Simulation summary

compound; theory; energy from the start [eV]
Si: the Si(001) surface with 2 As and 4 H added, structure 719ee2; DFT (r2SCAN); -0.84